Computed values

We ran DFT-LDA on LiNbRhIn [F-43m] and found that its hole mass (harmonic mean over directions) is 0.276 m_e.

When NbHfCS [P3m1, #156] is calculated with DFT-LDA (remark: doubtful: it includes the strain energy of another functional's geometry), the energy relative to the P-6m2 order is 7.635 meV/atom.

We ran DFT (r2SCAN) on LaNi7O12 [Im-3] and found that its calculated band gap is 0.0 eV.

When CdBe₄Se₅ [P3m1, #156] is calculated with DFT (r2SCAN), the formation energy is -0.8 eV per atom.